Computed values

PBE0-D3(BJ)//ωB97X-D3(BJ) predicts that the gas-phase dissociative ionization e⁻ + Mo(NtBu)2Cl2 → Mo(NtBu)2Cl + Cl⁺ + 2 e⁻ (remark: not checked against measurements) has a thermodynamic energy threshold E_thr at 0 K of 17.18 eV. LAK on r²SCAN geometries gives an O atom (bonded to 2 In and 1 Ga at 1.93 to 2.17 Å) in a-In–Ga–Zn–O with cation ratio In:Ga:Zn = 2:1:1 (defect-free, quenched sample 1) (remark: such values missed their lab check; a learned potential made the glass) a C_Q (e²qQ/h) of ¹⁷O of 2.60 MHz. rev-vdW-DF2//r²SCAN+rVV10 gives the reaction H(g) + H* → H2(g) (abstraction by a radical) at a surface N atom on H-covered GaN(000-1) surface (H on three top atoms in four, 1.05 nm² cell) (remark: not checked against measurements) a binding energy before reaction (negative if bound) of -0.11 eV, a reaction energy ΔE, separated reactants → separated products of -0.05 eV, an E_rxn with the gaseous product still adsorbed, relative to the separated reactants of -0.13 eV and a desorption energy of the volatile product of 0.08 eV. DD-r²SCAN gives Al on Si's site in 4H-SiC [P63mc] (in its lowest form at each charge) (remark: not checked against measurements) a lowest principal value of the force dipole tensor at defect charge q = 0 (positive when it dilates the crystal) of -0.3 eV, a median of the three elastic dipole tensor eigenvalues for the defect with charge 0 (positive when the crystal tends to expand) of 8.0 eV and a largest principal value of the elastic dipole tensor in charge state 0 (positive for lattice expansion) of 8.0 eV. ωB97M-V/SMD//B3LYP-D4 predicts that the aqueous cleavage of the Ga-P bond of Ga(OH)2(H2O)-PH2 (a cluster model of GaP) by HF2⁻ (3 further explicit waters, etchant at 1 mol/L, a path on which the metal first binds the new group) (remark: this method missed its lab check; in ωB97M-V/SMD it lies below a neighboring minimum, so is no barrier from that side; includes the metal's uptake of water; the metal may hold too few waters) has a ΔG(TS3, Ga–P cleavage) vs. separated reactants at 25 °C of -11.2 kJ/mol. r²SCAN+rVV10 gives atomic H adsorbed on α-cristobalite SiO2(101) with 4.9 single silanols per nm² (coverage 0.61 per nm²) a shortest non-bonded adsorbate H to surface Si distance of 3.29 Å. r2SCAN meta-GGA gives a Ga atom (bonded to 4 O; 3.55 Å from the defect) at interstitial H (charge +1; as a hydroxyl; nearest metals Ga at 2.3 Å, Zn at 2.6 Å, In at 2.6 Å, Zn at 3.1 Å and Zn at 3.4 Å) in reduced-density amorphous InGaZnO4 (ρ = 5.24 g cm⁻³) (remark: such values missed their lab check; a learned potential made the glass) a ⁷¹Ga quadrupole coupling constant (C_Q) of 12.6 MHz and an EFG asymmetry parameter η of 0.62. r²SCAN+rVV10 predicts that BiAlO3 crystallized in a perovskite lattice (stress-free, space group R3c) (remark: not checked against measurements) has an effective coordination number (ECoN) of Al of 5.9, a greatest distance of any Al atom from its ideal site of 0.15 Å and a greatest distance of any O atom from its ideal site of 0.22 Å. rev-vdW-DF2 predicts that Al(CH3)2* → Al(CH3)* + CH3* on Ru(10-15) (remark: this method missed its lab check) has an activation energy (Ea) relative to the adsorbed reactant state of 0.02 eV. r²SCAN-D4/SMD//B3LYP-D4 gives the process HF + SiHF(GeH3)2 → SiF2(GeH3)2 + H2 in the aqueous phase (undissociated molecules at 1 mol/L in pure water, no explicit solvent) (remark: checked against only a few measurements; the continuum hydrates HF too weakly) a ΔG_rxn at 25 °C of -112.0 kJ/mol. r²SCAN+rVV10 gives the reaction Cu* + BCl3(g) → [1 B in Cu's place, with 2 Cl adsorbed]* + CuCl(g) at a top Cu atom (originally bonded to 1 O) on clean Cu2O(111) surface (1.24 nm² cell) (remark: not checked against measurements; a state may be metastable; its electronic state is in doubt) a conversion reaction energy of -1.45 eV. B2GP-PLYP-D3(BJ)//ωB97X-D3(BJ) predicts that the gas-phase dissociative ionization e⁻ + MoSF2 → MoF2 + S⁺ + 2 e⁻ (remark: not checked against measurements; spin-contaminated) has a thermodynamic energy threshold E_thr at 0 K of 14.94 eV. r²SCAN molecular dynamics gives the recoil ejection of H from the surface of initially bare Si(100), with buckled dimers (p(2×2)), then modified (added HF: 5.1 per nm²) (kick along the outward normal to the H atom, which has 1 H-Si bond to the surface and is outermost, 1.18 nm² cell at 0 K, one trajectory after a recoil of 3.707 eV) a H restoring force (t = 2.14 fs) of 3.01 eV/Å, a H restoring force (t = 4.98 fs) of 2.45 eV/Å, a H restoring force (t = 9.32 fs) of 0.77 eV/Å and a H restoring force (t = 15.59 fs) of 0.31 eV/Å. LC-ωPBE-D3(BJ)/SMD//B3LYP-D4 gives the aqueous oxidation of the Ge-Ge bond of GeH(GeH3)(SiH3)-GeH3 (a cluster model of SiGe) by peracetic acid (3 further explicit waters, etchant at 1 mol/L, one-step oxidation) (remark: this method missed its lab check) a Gibbs free energy of the reactant complex relative to the separated reactants at 25 °C of 18.4 kJ/mol, a Gibbs energy of the transition state relative to the separated reactants (2 Ge-O bonds form, Ge-Ge breaks and O-O breaks, 25 °C) of 182.2 kJ/mol and a G_rel of the product complex (25 °C, reference: infinitely separated reactants) of -321.5 kJ/mol. r²SCAN+rVV10 gives a substrate-free Hf0.5Zr0.5O2 film 6 cation layers thick, cut parallel to the (101) plane of the tetragonal P42/nmc crystal (indexed on a 3.6 × 3.6 × 5.2 Å cell, Hf and Zr in alternate planes, 1×2 cell, bare) (remark: not checked against measurements) a ⟨q_Bader⟩ of cations in cation layer 1 (numbered from the higher-E_vac side) of 2.66 e, a ⟨q_Bader⟩ of cations in cation layer 2 (numbered from the higher-E_vac side) of 2.68 e, a ⟨q_Bader⟩ of cations in cation layer 3 (numbered from the higher-E_vac side) of 2.68 e, a ⟨q_Bader⟩ of cations in cation layer 4 (numbered from the higher-E_vac side) of 2.68 e, a ⟨q_Bader⟩ of cations in cation layer 5 (numbered from the higher-E_vac side) of 2.68 e and a ⟨q_Bader⟩ of cations in cation layer 6 (numbered from the higher-E_vac side) of 2.65 e. PBEsol on HSE06 geometries gives N substituting for O next to N substituting for O in ZnO (charge -1, spin 1/2, about Cs symmetry, nucleus: Zn with 1 N at 1.96 Å and 3 O at 1.98 to 2.00 Å, 1.96 Å from the atom with the most spin) (remark: the isotropic part lacks core polarization) a ⁶⁷Zn Fermi contact parameter a of 17.3 MHz and a ⁶⁷Zn anisotropic hyperfine constant b (A∥ = a + 2b) of 5.06 MHz. a collision-limit estimate on r²SCAN-D4//PBE0-D3(BJ) predicts that the gas-phase reaction SeBr → Se + Br (remark: not checked against measurements) has an upper-bound log10 k(p→∞) at 200 °C, with k in s⁻¹ of -11.7, an upper-bound log10 k(p→∞) at 300 °C, with k in s⁻¹ of -7.1 and an upper-bound log10 k(p→∞) at 400 °C, with k in s⁻¹ of -3.8. r2SCAN meta-GGA predicts that a Si dangling bond (backed by two Si and one O) with added OH near the interface of La-doped HfO2/SiO2 on Si(001) (0.4 Å into the Si from interface 4, the lower (001) face of Si against SiO2) (remark: one site in one model; the site was built around H, so may be tight; a lower structure may be missing; not checked against measurements) has a binding energy of OH at the defect relative to a free OH radical (positive if bound), same charge 0 before and after of 5.23 eV, a binding energy (positive if bound) relative to a free OH radical (Fermi level at the VBM of Si) of 5.23 eV, a binding energy (positive if bound) relative to a free OH radical (Fermi level at mid-gap of Si) of 5.23 eV and a binding energy (positive if bound) relative to a free OH radical (Fermi level at the CBM of Si) of 5.23 eV. transition-state theory on rev-vdW-DF2//r²SCAN+rVV10 predicts that the reaction [C4H9O3P]H* + Hf(NEtMe)4 → [C4H9O3P]Hf(NEtMe)3* + HNEtMe (Hf(NEtMe)4 = tetrakis(ethylmethylamido)hafnium) at a full inhibitor layer of butylphosphonic acid (bound by BuPO3H2 + OH* → PC4H10O3* + H2O; 3.3 per nm²), less one molecule per cell, on a-HfO2 with a surface OH coverage of 6.7 per nm² (1.19 nm² cell, gas at 10 Pa) (remark: not checked against measurements; an unconfirmed saddle; one patch of a glass that a learned potential made; other bonds change too; with estimated vibrations) has a log10 of the backward rate constant (s⁻¹) at 250 °C of 10.3. r2SCAN meta-GGA gives C migration by the interstitial mechanism in MgO [Fm-3m] (path: the lowest for long-range travel, charge +4) (remark: not checked against measurements) a migration barrier of 2.64 eV, a migration volume (positive if pressure raises the barrier) of 5.0 Å3, a dE_m/dε for in-plane biaxial strain, (001) plane (ε > 0 in tension, min. over orientations) of -299 meV/%, a strain derivative of the migration barrier for biaxial strain in the (001) plane (tensile positive), maximum over orientations of 41 meV/%, a minimum strain derivative of the migration barrier over orientations, uniaxial stress along [110] (tensile strain positive) of -214 meV/% and an upper limit over orientations of the slope of hopping barrier versus tensile strain, uniaxial loading along [110] of 24 meV/%. HSE06 on r²SCAN geometries gives an O atom (bonded to 1 In and 2 Ga; 3.57 Å from the defect) at an O vacancy holding one H (charge -1; as H on metal; the missing O was bonded to 3 In and 1 Ga; nearest metals In at 2.2 Å, In at 2.2 Å, Ga at 2.6 Å, In at 2.9 Å and In at 3.0 Å) in amorphous In-Ga-Zn oxide (In:Ga:Zn = 4:1:1) (remark: such values missed their lab check; a learned potential made the glass; metals trap two of the electrons, and in HSE06 such forms are almost never as stable as charge +1; includes a lasting rearrangement of the glass) a C_Q (e²qQ/h) of ¹⁷O of 5.64 MHz. RPBE ΔSCF on r²SCAN+rVV10 geometries predicts that an O atom (in O3Ru; bonded to Ru) of the adsorbed product of the step RuO4 → RuO3* + O* on Pt(111) (clean surface) (coverage 0.94 per nm²) (remark: not checked against measurements; the program warned about the relaxation's electronic state; the product may have lower forms) has a chemical shift of the oxygen 1s binding energy relative to oxygen bonded to ruthenium in RuO4 vapour, corrected by adding the work function of the adsorbate-free surface of -4.23 eV. HSE06 on r²SCAN+rVV10 geometries gives a free-standing (101) film of 6 cation layers cut from rutile (P42/mnm) TiO2 (at +2% biaxial strain, bare) (remark: not checked against measurements) a specific surface energy (mean of both faces, relative to the equally strained crystal) of 1.05 J m-2 and an absolute vacuum-level difference between the two surfaces of 0.01 eV. PBE0-D3(BJ) predicts that gaseous [Li(NMe2)]2 has a distance from the central Li to the ligand N atom of 1.922 Å, an IAO partial charge of the central Li atom of 0.84 e, a net Bader charge on the Li center of 0.89 e and a distance between the two central atoms of 2.267 Å.